Simulation summary

CoIn2SnO6 (space group R3, no. 146)
functional: r2SCAN+U
me* (DOS): 0.23 m_e
conduction-band effective DOS at 300 K: 2.8e+18 cm^-3
separation between the lowest conduction band and the next one of the same spin: 2.23 eV
mh: 5.8 m_e
hole density-of-states effective mass: 5.8 m_e
effective density of states in the valence band at 300 K: 3.5e+20 cm^-3

Ga2TeS2 (space group Cc)
functional: DFT-r2SCAN
me* (DOS): 0.24 m_e
conduction-band effective DOS at 300 K: 2.9e+18 cm^-3
energy offset of the second conduction band from the first: 0.42 eV
mh: 1.0 m_e
hole density-of-states effective mass: 2.0 m_e
effective density of states in the valence band at 300 K: 7.2e+19 cm^-3

Ba2In2O5 (space group C2/c)
functional: DFT-r2SCAN
me* (DOS): 0.27 m_e
conduction-band effective DOS at 300 K: 3.5e+18 cm^-3
energy offset of the second conduction band from the first: 1.62 eV
mh: 0.98 m_e
hole density-of-states effective mass: 1.1 m_e
effective density of states in the valence band at 300 K: 2.9e+19 cm^-3

Ba3SrRu2O9 (space group C2/c, no. 15)
functional: DFT-r2SCAN
me* (DOS): 7.0 m_e
conduction-band effective DOS at 300 K: 4.7e+20 cm^-3
separation between the lowest conduction band and the next one of the same spin: 0.00 eV
mh: 9.1 m_e
hole density-of-states effective mass: 11 m_e
effective density of states in the valence band at 300 K: 8.7e+20 cm^-3

double perovskite NaLaMgWO6 (space group C2/m, no. 12)
functional: DFT-r2SCAN
me* (DOS): 3.0 m_e
conduction-band effective DOS at 300 K: 1.3e+20 cm^-3
energy offset of the second conduction band from the first: 0.18 eV
mh: 4.0 m_e
hole density-of-states effective mass: 6.7 m_e
effective density of states in the valence band at 300 K: 4.3e+20 cm^-3

SrCuF4 (space group I4/mcm, no. 140)
functional: DFT-r2SCAN
me* (DOS): 30 m_e
conduction-band effective DOS at 300 K: 4e+21 cm^-3
separation between the lowest conduction band and the next one of the same spin: 0.00 eV
hole density-of-states effective mass: 21 m_e
effective density of states in the valence band at 300 K: 2.3e+21 cm^-3
energy offset ΔE to the next same-spin valence band: 0.00 eV

Bi2CuUS6 (space group R3, no. 146)
functional: r2SCAN+rVV10
me* (DOS): 3.0 m_e
conduction-band effective DOS at 300 K: 1.3e+20 cm^-3
separation between the lowest conduction band and the next one of the same spin: 0.14 eV
spin splitting between the conduction band edges: 0.43 eV
mh: 3.1 m_e
hole density-of-states effective mass: 7.2 m_e

Ba2NiTeO6 (space group R-3m)
functional: r2SCAN+U
me* (DOS): 9.3 m_e
conduction-band effective DOS at 300 K: 7.1e+20 cm^-3
separation between the lowest conduction band and the next one of the same spin: 0.13 eV
mh: 3.2 m_e
hole density-of-states effective mass: 4.8 m_e
effective density of states in the valence band at 300 K: 2.6e+20 cm^-3

Na6VO5Br (space group F-43m, no. 216)
functional: DFT-r2SCAN
me* (DOS): 14 m_e
conduction-band effective DOS at 300 K: 1.3e+21 cm^-3
energy offset of the second conduction band from the first: 0.00 eV
splitting of the top two valence bands: 0.00 eV

C10H13NO5 (space group P-1, no. 2)
functional: r2SCAN+rVV10
me* (DOS): 4.9 m_e
conduction-band effective DOS at 300 K: 2.7e+20 cm^-3
energy offset of the second conduction band from the first: 0.08 eV
mh: 6.4 m_e
hole density-of-states effective mass: 6.5 m_e
effective density of states in the valence band at 300 K: 4.1e+20 cm^-3

Co3Ti3Te2O16 (space group Cm, no. 8)
functional: r2SCAN+U
me* (DOS): 5.1 m_e
conduction-band effective DOS at 300 K: 2.9e+20 cm^-3
separation between the lowest conduction band and the next one of the same spin: 1.36 eV
spin splitting between the conduction band edges: 0.00 eV
mh: 4.4 m_e
hole density-of-states effective mass: 4.7 m_e

CsUOsO6 (space group Imma, no. 74)
functional: DFT-r2SCAN
me* (DOS): 4.5 m_e
conduction-band effective DOS at 300 K: 2.4e+20 cm^-3
separation between the lowest conduction band and the next one of the same spin: 0.13 eV
mh: 1.0 m_e
hole density-of-states effective mass: 4.7 m_e
effective density of states in the valence band at 300 K: 2.5e+20 cm^-3

NaYW2O8 (space group I-4, no. 82)
functional: DFT-r2SCAN
me* (DOS): 4.0 m_e
conduction-band effective DOS at 300 K: 2e+20 cm^-3
energy offset of the second conduction band from the first: 0.42 eV
mh: 3.5 m_e
hole density-of-states effective mass: 7.4 m_e
effective density of states in the valence band at 300 K: 5.1e+20 cm^-3

C3H14F5N (space group P-1, no. 2)
functional: r2SCAN+rVV10
me* (DOS): 0.79 m_e
conduction-band effective DOS at 300 K: 1.8e+19 cm^-3
energy offset of the second conduction band from the first: 1.08 eV
mh: 11 m_e
hole density-of-states effective mass: 10 m_e
effective density of states in the valence band at 300 K: 8.2e+20 cm^-3

KHPO3F (space group P21)
functional: DFT-r2SCAN
me* (DOS): 0.55 m_e
conduction-band effective DOS at 300 K: 1e+19 cm^-3
energy offset of the second conduction band from the first: 0.63 eV
hole density-of-states effective mass: 26 m_e
effective density of states in the valence band at 300 K: 3.3e+21 cm^-3
splitting of the top two valence bands: 0.00 eV

C15H8Br2N2 (space group P-1, no. 2)
functional: r2SCAN+rVV10
me* (DOS): 7.8 m_e
conduction-band effective DOS at 300 K: 5.5e+20 cm^-3
energy offset of the second conduction band from the first: 0.11 eV
mh: 6.2 m_e
hole density-of-states effective mass: 5.4 m_e
effective density of states in the valence band at 300 K: 3.2e+20 cm^-3

PbGe3Br8 (space group R-3m, no. 166)
functional: r2SCAN+rVV10
me* (DOS): 0.54 m_e
conduction-band effective DOS at 300 K: 9.9e+18 cm^-3
energy offset of the second conduction band from the first: 0.87 eV
mh: 1.8 m_e
hole density-of-states effective mass: 5.1 m_e
effective density of states in the valence band at 300 K: 2.9e+20 cm^-3

CdZn2O3 (space group Cc)
functional: DFT-r2SCAN
me* (DOS): 0.13 m_e
conduction-band effective DOS at 300 K: 1.1e+18 cm^-3
energy offset of the second conduction band from the first: 4.54 eV
mh: 1.7 m_e
hole density-of-states effective mass: 2.9 m_e
effective density of states in the valence band at 300 K: 1.3e+20 cm^-3

CsYBe2Cl8 (space group R-3, no. 148)
functional: r2SCAN+rVV10
me* (DOS): 9.3 m_e
conduction-band effective DOS at 300 K: 7.2e+20 cm^-3
energy offset of the second conduction band from the first: 0.00 eV
mh: 8.3 m_e
hole density-of-states effective mass: 14 m_e
effective density of states in the valence band at 300 K: 1.3e+21 cm^-3

CsAgOsBr6 (space group P312, no. 149)
functional: r2SCAN+rVV10
me* (DOS): 12 m_e
conduction-band effective DOS at 300 K: 1.1e+21 cm^-3
separation between the lowest conduction band and the next one of the same spin: 0.06 eV
mh: 4.2 m_e
hole density-of-states effective mass: 5.1 m_e
effective density of states in the valence band at 300 K: 2.9e+20 cm^-3

Li3YPu2Te6 (space group C2/m, no. 12)
functional: r2SCAN+rVV10
me* (DOS): 13 m_e
conduction-band effective DOS at 300 K: 1.1e+21 cm^-3
separation between the lowest conduction band and the next one of the same spin: 0.00 eV
mh: 0.71 m_e
hole density-of-states effective mass: 0.84 m_e
effective density of states in the valence band at 300 K: 1.9e+19 cm^-3

Na2Mg2AsP (space group P4mm, no. 99)
functional: DFT-r2SCAN
me* (DOS): 0.24 m_e
conduction-band effective DOS at 300 K: 2.9e+18 cm^-3
energy offset of the second conduction band from the first: 0.33 eV
mh: 0.72 m_e
hole density-of-states effective mass: 3.5 m_e
effective density of states in the valence band at 300 K: 1.7e+20 cm^-3

natrochalcite (NaCu2H3S2O10)
functional: DFT-r2SCAN
me* (DOS): 19 m_e
conduction-band effective DOS at 300 K: 2.1e+21 cm^-3
separation between the lowest conduction band and the next one of the same spin: 3.49 eV
mh: 9.7 m_e
hole density-of-states effective mass: 9.1 m_e
effective density of states in the valence band at 300 K: 6.9e+20 cm^-3

LaCu4In (space group F-43m, no. 216)
functional: DFT-r2SCAN
me* (DOS): 1.3 m_e
conduction-band effective DOS at 300 K: 3.9e+19 cm^-3
energy offset of the second conduction band from the first: 0.00 eV
mh: 0.48 m_e
hole density-of-states effective mass: 1.7 m_e
effective density of states in the valence band at 300 K: 5.5e+19 cm^-3

KTl2In3Br6 (space group C2/m, no. 12)
functional: r2SCAN+rVV10
me* (DOS): 1.2 m_e
conduction-band effective DOS at 300 K: 3.2e+19 cm^-3
energy offset of the second conduction band from the first: 0.47 eV
mh: 0.80 m_e
hole density-of-states effective mass: 2.0 m_e
effective density of states in the valence band at 300 K: 7e+19 cm^-3

InBr2 (space group Pnna, no. 52)
functional: r2SCAN+rVV10
me* (DOS): 0.70 m_e
conduction-band effective DOS at 300 K: 1.5e+19 cm^-3
energy offset of the second conduction band from the first: 0.15 eV
mh: 1.5 m_e
hole density-of-states effective mass: 2.8 m_e
effective density of states in the valence band at 300 K: 1.2e+20 cm^-3

WO3 (space group P-421m, no. 113)
functional: DFT-r2SCAN
me* (DOS): 3.3 m_e
conduction-band effective DOS at 300 K: 1.5e+20 cm^-3
energy offset of the second conduction band from the first: 0.00 eV
mh: 2.6 m_e
hole density-of-states effective mass: 7.2 m_e
effective density of states in the valence band at 300 K: 4.8e+20 cm^-3

Sr2YUO6 (space group P21/c, no. 14)
functional: r2SCAN+U
me* (DOS): 2.1 m_e
conduction-band effective DOS at 300 K: 7.8e+19 cm^-3
separation between the lowest conduction band and the next one of the same spin: 0.00 eV
spin splitting between the conduction band edges: 0.17 eV
hole density-of-states effective mass: 29 m_e
effective density of states in the valence band at 300 K: 4e+21 cm^-3

Tl6PbCl8 (space group R-3, no. 148)
functional: r2SCAN+rVV10
me* (DOS): 4.0 m_e
conduction-band effective DOS at 300 K: 2e+20 cm^-3
energy offset of the second conduction band from the first: 0.00 eV
mh: 1.9 m_e
hole density-of-states effective mass: 5.7 m_e
effective density of states in the valence band at 300 K: 3.4e+20 cm^-3

PbMnTeO6 (space group P312, no. 149)
functional: r2SCAN+U
me* (DOS): 2.5 m_e
conduction-band effective DOS at 300 K: 1e+20 cm^-3
separation between the lowest conduction band and the next one of the same spin: 0.24 eV
mh: 0.64 m_e
hole density-of-states effective mass: 0.65 m_e
effective density of states in the valence band at 300 K: 1.3e+19 cm^-3

KPb2LaCl8 (space group Pmmm, no. 47)
functional: r2SCAN+rVV10
me* (DOS): 0.54 m_e
conduction-band effective DOS at 300 K: 1e+19 cm^-3
energy offset of the second conduction band from the first: 0.25 eV
mh: 1.6 m_e
hole density-of-states effective mass: 1.8 m_e
effective density of states in the valence band at 300 K: 6.1e+19 cm^-3

FeGaCl5 (space group C2/c, no. 15)
functional: r2SCAN+U+rVV10
me* (DOS): 6.6 m_e
conduction-band effective DOS at 300 K: 4.3e+20 cm^-3
separation between the lowest conduction band and the next one of the same spin: 0.08 eV
mh: 17 m_e
hole density-of-states effective mass: 16 m_e
effective density of states in the valence band at 300 K: 1.6e+21 cm^-3